Calculated properties

At the HSE level, neutral Ru_Mg in tetragonal RhRuZrMg in P4mm, No. 99 (32-atom supercell) shows a density of states within about 0.4 eV of the Fermi energy of 0.333 states/eV per atom.
At the GGA-PBEsol level, triclinic WNb6C2N5 in P1, No. 1 shows a density of states within about 0.4 eV of the Fermi energy of 0.302 states/eV per atom.
According to HSE, a neutral Co-on-Sc antisite in Sc2CoAl3 in P63/mmc (36-atom cell) (remark: doubtful: the cells may be in different spin or electronic states, so their differences needn't come from the stated change) has a density of states within about 0.4 eV of the Fermi energy of 0.375 states/eV per atom.
According to HSE, La2Rh3CuGa4 in P-4m2 has a density of states within about 0.4 eV of the Fermi energy of 0.562 states/eV per atom.
According to r²SCAN, Hf_Nb (next to 2 Cu and 12 Nb) in tetragonal Cu2Nb3 in I4/mmm, No. 139 (sublattice concentration 1/15) has a density of states within about 0.4 eV of the Fermi energy of 0.608 states/eV per atom.
According to r2SCAN+rVV10, neutral B_i in tetragonal Ga3NiSr in I4mm, No. 107 (25-atom supercell) has a density of states within about 0.4 eV of the Fermi energy of 0.405 states/eV per atom.
At the HSE level, Nb substituting for W (next to 9 Al and 3 Cu) in W2AgCuAl8 in P312 (1 in 6) shows a density of states within about 0.4 eV of the Fermi energy of 0.371 states/eV per atom.
At the rev-vdW-DF2 level, In_Zr in trigonal ZrWSe3Te in P-3m1, No. 164 (with 25% indium) shows a density of states within about 0.4 eV of the Fermi energy of 0.302 states/eV per atom.
According to r2SCAN+SOC, Si_In in hexagonal In3Mg4 in P63/m, No. 176 (with 8.33% silicon) has a density of states within about 0.4 eV of the Fermi energy of 0.380 states/eV per atom.
At the GGA-PBEsol level, neutral V_La in trigonal PtRhLa2P2 in P3m1, No. 156 (54-atom supercell) shows a density of states within about 0.4 eV of the Fermi energy of 0.502 states/eV per atom.
At the r²SCAN level, tetragonal CuTiGeSi in P4/nmm, No. 129 shows a density of states within about 0.4 eV of the Fermi energy of 0.437 states/eV per atom.
According to LAK, C15 Cr2Nb has a density of states within about 0.4 eV of the Fermi energy of 0.958 states/eV per atom.
According to r²SCAN, BaNi2Ge in P63/mmc has a density of states within about 0.4 eV of the Fermi energy of 0.667 states/eV per atom.
According to OFR2, Pb_In in tetragonal InTi2Hf in P4/mmm, No. 123 (sublattice concentration 1/8) has a density of states within about 0.4 eV of the Fermi energy of 1.219 states/eV per atom.
According to HSE, B_Te (site 2 of 2) in hexagonal scandium monotelluride in P63/mmc, No. 194 (sublattice concentration 1/16) has a density of states within about 0.4 eV of the Fermi energy of 0.445 states/eV per atom.
At the BEEF-vdW level, tetragonal W2V in I4/mmm, No. 139 shows a density of states within about 0.4 eV of the Fermi energy of 0.559 states/eV per atom.